Simulation summary

[r2SCAN+rVV10] zero-bias MIM junction of FE Hf₀.₅Zr₀.₅O₂(001) (Pca2_1) with Mo(110) on both sides, 8 cation planes thick, ordered alloy, bcc Mo strained to fit the film, abrupt single-domain model, polarization counted from cubic fluorite, with 1/2 O added and 1/2 H added for each outermost cation at its top interface, polarized toward the top interface, at the interface that the polarization points away from (remark: not checked against measurements): areal density of contacts from the film's O to the electrode's Mo = 18.9 per nm², shortest length of contacts from the film's O to the electrode's Mo = 2.07 Å, mean length of contacts from the film's O to the electrode's Mo = 2.19 Å, areal density of contacts from the film's Zr to the electrode's Mo = 13.9 per nm², shortest length of contacts from the film's Zr to the electrode's Mo = 2.94 Å, mean length of contacts from the film's Zr to the electrode's Mo = 3.40 Å